rhombohedral calcium rhodium arsenide (Ca2Rh3As) (No. 166), neutral V_Rh, 24 atoms per supercell, pure elements as reference | optB88-vdW (remark: doubtful: it includes the strain energy of another functional's geometry) | energy of formation: 1.1 eV